Calculated properties

According to ωB97M-V/C-PCM//B3LYP-D4, the aqueous cleavage of the Si-O bond of Si(OH)2F-OH by HF2⁻ with NH4⁺ (3 further explicit waters, etchant at 1 mol/L, its parts already together, associative path) (remark: this method missed its lab check) has a reactant-complex free energy at 25 °C, referenced to the free reactants of 3.6 kJ mol⁻¹, a ΔG at 25 °C from the separated reactants to the first transition state (Si–F bond formation with hydrogen transfer) of 30.2 kJ mol⁻¹, a ΔG(INT1, adduct) at 25 °C relative to separated reactants of 9.0 kJ mol⁻¹, a ΔG(IM2) relative to isolated reactants (adduct, T = 25 °C) of 21.1 kJ mol⁻¹, a Gibbs free energy of TS3 (Si-O bond cleavage) relative to the separated reactants at 25 °C of 25.5 kJ mol⁻¹ and a Gibbs free energy of the product complex relative to the separated reactants at 25 °C of -16.1 kJ mol⁻¹. At the LC-ωPBE-D3(BJ)/SMD//B3LYP-D4 level, aqueous F⁻ attack on cluster-modeled low-k organosilicate (Si(CH3)F2-OSiH3) with Si-O bond rupture (with 3 extra explicit water molecules and 1 M etchant, via an associative route) (remark: this method missed its lab check) shows a reactant-complex free energy at 25 °C, referenced to the free reactants of 32.5 kJ mol⁻¹, a G(TS1) − G(separated reactants) for Si–F formation at 25 °C of 36.7 kJ mol⁻¹, a ΔG(separated reactants → intermediate adduct) at 25 °C of 21.4 kJ mol⁻¹ and a Gibbs free energy of the product complex relative to the separated reactants at 25 °C of 33.2 kJ mol⁻¹.